{"compound": "anatase hafnium oxide", "system": "+0.5% (001) biaxial strain", "method": "MACE-MPA-0+D3(BJ) (machine-learned potential)", "lowest q = 0 optical phonon frequency ν_opt (minus sign if imaginary) [cm^-1]": 98.99}
{"compound": "AlGa2Sb3", "space_group": "Imm2, No. 44", "system": "+2% uniaxial strain parallel to [100]", "method": "MACE-MPA-0 (machine-learned potential)", "lowest q = 0 optical phonon frequency ν_opt (minus sign if imaginary) [cm^-1]": 61.19}
{"compound": "VSe2 (vanadium diselenide)", "system": "sheet, isotropic in-plane strain of +2.4%", "method": "PBEsol", "remark": "not the ground state", "lowest q = 0 optical phonon frequency ν_opt (minus sign if imaginary) [cm^-1]": 142.9}
{"compound": "AlInSe3", "space_group": "C2/m, No. 12", "method": "MACE-MPA-0 (machine-learned potential)", "lowest q = 0 optical phonon frequency ν_opt (minus sign if imaginary) [cm^-1]": -41.87}
{"compound": "trigonal tellurium", "system": "ε = -2.25% along [11-20], all other strain components zero", "method": "PBE", "lowest q = 0 optical phonon frequency ν_opt (minus sign if imaginary) [cm^-1]": 77.80}
{"compound": "WSeTe", "system": "sheet, +3% biaxial strain in its plane", "method": "PET-OMat-S (machine-learned potential)", "lowest q = 0 optical phonon frequency ν_opt (minus sign if imaginary) [cm^-1]": 134.0}
{"compound": "TiHfCN", "space_group": "P4/mmm", "system": "+2% biaxial strain in the (001) plane, other dimensions held", "method": "PBEsol", "lowest q = 0 optical phonon frequency ν_opt (minus sign if imaginary) [cm^-1]": 215.2}
{"compound": "FeB-type titanium monosilicide", "system": "-0.5% uniaxial strain parallel to [010]", "method": "PET-OMat-S (machine-learned potential)", "lowest q = 0 optical phonon frequency ν_opt (minus sign if imaginary) [cm^-1]": 167.6}
{"compound": "CuPt-ordered In2PAs", "space_group": "R3m", "method": "PBEsol", "lowest q = 0 optical phonon frequency ν_opt (minus sign if imaginary) [cm^-1]": 46.37}
{"compound": "NbTa", "space_group": "Cmmm, No. 65", "system": "keeping the TaW lattice", "method": "r2SCAN", "lowest q = 0 optical phonon frequency ν_opt (minus sign if imaginary) [cm^-1]": 123.3}
{"compound": "sinoite (disilicon dinitride oxide)", "system": "-2% uniaxial strain parallel to [100]", "method": "PET-MAD-S 1.6+D3(BJ) (machine-learned potential)", "lowest q = 0 optical phonon frequency ν_opt (minus sign if imaginary) [cm^-1]": 182.1}
{"compound": "half-Heusler NbFeBi", "space_group": "F-43m", "method": "PET-OMat-S (machine-learned potential)", "lowest q = 0 optical phonon frequency ν_opt (minus sign if imaginary) [cm^-1]": 175.1}
{"compound": "Ga2SeTe", "space_group": "P63mc, No. 186", "method": "r²SCAN+D3(BJ)", "remark": "doubtful", "lowest q = 0 optical phonon frequency ν_opt (minus sign if imaginary) [cm^-1]": 30.55}
{"compound": "Cd2MgO4Zn", "space_group": "P3m1, No. 156", "method": "MACE-MPA-0 (machine-learned potential)", "lowest q = 0 optical phonon frequency ν_opt (minus sign if imaginary) [cm^-1]": 40.58}
{"compound": "AlPS4 (aluminum thiophosphate)", "space_group": "P-42c, No. 112", "system": "+3% (001) biaxial strain, out-of-plane dimension fixed", "method": "PET-MAD-S 1.6+D3(BJ) (machine-learned potential)", "lowest q = 0 optical phonon frequency ν_opt (minus sign if imaginary) [cm^-1]": 52.63}
{"compound": "Cd4S3Te", "space_group": "P3m1, No. 156", "system": "-2.4% (0001) biaxial strain", "method": "Stillinger-Weber (force field)", "lowest q = 0 optical phonon frequency ν_opt (minus sign if imaginary) [cm^-1]": 49.28}